Computed values

Calculations on the oxidative attack of H2O2 on the Si–Si bond of Si(SiH3)3–SiH3 (a cluster representing silicon) in water (3 additional explicit water molecules, 1 M etchant, stepwise oxidation) with PBE0-D3(BJ)/SMD//B3LYP-D4 (remark: this method missed its lab check; the change with temperature is unreliable) yield a log₁₀(k_TST/s⁻¹) per bond (80 °C, [etchant] = 1 M) of -5.9. Calculations on the aqueous cleavage of the Si-N bond of Si(NH2)3-NH2 (a cluster model of silicon nitride) by HF (3 further explicit waters, etchant at 1 mol/L, associative path) with r²SCAN-D4/SMD//B3LYP-D4 (remark: this method missed its lab check; the change with temperature is unreliable; ωB97M-V's Si-N barriers are far below those from measured etch rates) yield a log₁₀(k_TST/s⁻¹) per bond (80 °C, [etchant] = 1 M) of 10.0. Calculations on hydrolysis of the Sc–O bond in the Sc2O3 cluster model ScF2(H2O)-OSc(OH)2(H2O) by H2O in aqueous solution (hydrolysis in pure water, 3 additional explicit water molecules) with r²SCAN-D4/SMD//B3LYP-D4 (remark: this method missed its lab check; the change with temperature is unreliable; the metal has fewer neighbors than in many solids, so may react far more easily than its film; the metal may hold too few waters; ωB97M-V's barriers on metals are below measured ones; forms with a further bridge, which can be much lower, were left out) yield a base-10 logarithm of the per-bond Eyring rate (s⁻¹) in neat water at 80 °C of 5.4 and a base-10 logarithm of the per-bond Eyring rate (s⁻¹) in neat water at 160 °C of 6.6. With LC-ωPBE-D3(BJ)/SMD//B3LYP-D4, we obtain for the aqueous cleavage of the Si-O bond of Si(CH3)(OCH3)(CH2OC(O)(C(CH3)(=CH2)))-OCH3 by OH⁻ (with 3 extra explicit water molecules and 1 M etchant, via an associative route) (remark: this method missed its lab check; the change with temperature is unreliable) a log₁₀(k_TST/s⁻¹) per bond (80 °C, [etchant] = 1 M) of 1.7. Calculations on the aqueous cleavage of the Si-N bond of Si(NHSiH3)2(OH)-NHSiH3 (a cluster model of silicon nitride) by H3PO4 with H3O⁺ (3 further explicit waters, etchant at 1 mol/L, its parts already together, associative path) with ωB97M-V/C-PCM//B3LYP-D4 (remark: this method missed its lab check; the change with temperature is unreliable; ωB97M-V's Si-N barriers are far below those from measured etch rates) yield a lg(k/s⁻¹) per bond from Eyring theory at 80 °C and c(preassociated etchant) = 1 mol/L of 4.2 and a lg(k/s⁻¹) per bond from Eyring theory at 160 °C and c(preassociated etchant) = 1 mol/L of 4.0. Calculations on the aqueous oxidation of the Si-Si bond of SiH2(OH)-SiH2BH3⁻ (a cluster model of boron-doped silicon) by peracetic acid (3 additional explicit water molecules, 1 M etchant, stepwise oxidation) with LC-ωPBE-D3(BJ)/SMD//B3LYP-D4 (remark: this method missed its lab check; the change with temperature is unreliable) yield a log₁₀(k_TST/s⁻¹) per bond (80 °C, [etchant] = 1 M) of -5.0. With LC-ωPBE-D3(BJ)/SMD//B3LYP-D4, we obtain for ZrF3–OZr(OH)3 + H3O⁺(aq) (Zr–O acid hydrolysis, ZrO2 cluster model) (3 additional explicit water molecules, 1 M etchant, hydrolysis) (remark: this method missed its lab check; the change with temperature is unreliable; the metal has fewer neighbors than in many solids, so may react far more easily than its film; the metal may hold too few waters; ωB97M-V's barriers on metals are below measured ones; forms with a further bridge, which can be much lower, were left out) a log₁₀(k_TST/s⁻¹) per bond (80 °C, [etchant] = 1 M) of 5.3 and a log₁₀(k_TST/s⁻¹) per bond (160 °C, [etchant] = 1 M) of 7.0. Calculations on the aqueous oxidation of the Ge-Si bond of GeHF2-SiH3 (a cluster model of SiGe) by peracetic acid (3 further explicit waters, etchant at 1 mol/L, multistep oxidation) with PBE0-D3(BJ)/SMD//B3LYP-D4 (remark: this method missed its lab check; the change with temperature is unreliable; ωB97M-V's barriers for Ge and SiGe are far above those from measured etch rates) yield a log₁₀(k_TST/s⁻¹) per bond (80 °C, [etchant] = 1 M) of 0.0. Calculations on the reaction of the HF2⁻ anion with SiH(GeH3)(OH)–GeH3 (model compound for SiGe) that cleaves the Si–Ge linkage in water (with 3 extra explicit water molecules and 1 M etchant, via an associative route) with LC-ωPBE-D3(BJ)/SMD//B3LYP-D4 (remark: this method missed its lab check; the change with temperature is unreliable; a lower path may exist; ωB97M-V's barriers for Ge and SiGe are far above those from measured etch rates) yield a log₁₀(k_TST/s⁻¹) per bond (80 °C, [etchant] = 1 M) of 0.2. Calculations on the reaction of the HF2⁻ anion with Ge(OH)F2–OGe(OH)3 (model compound for GeO2) that cleaves the Ge–O linkage in water (with 3 extra explicit water molecules and 1 M etchant, via an associative route) with LC-ωPBE-D3(BJ)/SMD//B3LYP-D4 (remark: this method missed its lab check; the change with temperature is unreliable) yield a log₁₀(k_TST/s⁻¹) per bond (80 °C, [etchant] = 1 M) of 7.2. With LC-ωPBE-D3(BJ)/SMD//B3LYP-D4, we obtain for the aqueous cleavage of the B-F bond of [B(OH)3-F]⁻ by water (3 further explicit waters, in pure water, dissociative path) (remark: this method missed its lab check; the change with temperature is unreliable) a base-10 logarithm of the per-bond Eyring rate (s⁻¹) in neat water at 80 °C of 4.7 and a base-10 logarithm of the per-bond Eyring rate (s⁻¹) in neat water at 160 °C of 4.7. Calculations on In–O bond cleavage in the In silicate cluster model [In(OH)3-OSi(OH)3]⁻ by HF2⁻ in aqueous solution (with 3 extra explicit water molecules and 1 M etchant, route where the new group first attaches to the metal) with r²SCAN-D4/SMD//B3LYP-D4 (remark: this method missed its lab check; the change with temperature is unreliable; continuum solvation is poor at so high a charge; the metal has fewer neighbors than in many solids, so may react far more easily than its film; the metal may hold too few waters; ωB97M-V's barriers on metals are below measured ones; forms with a further bridge, which can be much lower, were left out) yield a log₁₀(k_TST/s⁻¹) per bond (80 °C, [etchant] = 1 M) of 9.3. Calculations on the NH3-facilitated splitting of the Si–N linkage of SiF3-N(SiH3)2 (a molecular model of silicon nitride) by water in aqueous media (with 3 extra explicit water molecules and 1 M etchant, via an associative route) with ωB97M-V/C-PCM//B3LYP-D4 (remark: this method missed its lab check; the change with temperature is unreliable; ωB97M-V's Si-N barriers are far below those from measured etch rates) yield a log₁₀(k_TST/s⁻¹) per bond (80 °C, [etchant] = 1 M) of 4.5. With LC-ωPBE-D3(BJ)/SMD//B3LYP-D4, we obtain for the aqueous cleavage of the Si-H bond of Si(BH3⁻)(SiH3)(OH)-H (a cluster model of silicon with boron) by HF2⁻ (direct reaction in 1 M etchant without forming an adduct, 3 extra explicit solvent waters) (remark: this method missed its lab check; the change with temperature is unreliable; continuum solvation is poor at so high a charge) a log₁₀(k_TST/s⁻¹) per bond (80 °C, [etchant] = 1 M) of -3.6. Calculations on Ge-Ge scission by H2O(l) (Ge model cluster: GeH2F-GeH3) (associative reaction in pure water with 3 more waters included explicitly) with PBE0-D3(BJ)/SMD//B3LYP-D4 (remark: this method missed its lab check; the change with temperature is unreliable; ωB97M-V's barriers for Ge and SiGe are far above those from measured etch rates) yield a base-10 logarithm of the per-bond Eyring rate (s⁻¹) in neat water at 80 °C of -9.9 and a base-10 logarithm of the per-bond Eyring rate (s⁻¹) in neat water at 160 °C of -7.1. With ωB97M-V/C-PCM//B3LYP-D4, we obtain for the aqueous cleavage of the Si-C bond of Si(OSiH3)(OH)2-CH3 (a cluster model of a low-k organosilicate) by HF2⁻ (3 further explicit waters, etchant at 1 mol/L, associative path) (remark: this method missed its lab check; the change with temperature is unreliable) a log₁₀(k_TST/s⁻¹) per bond (80 °C, [etchant] = 1 M) of -12.7.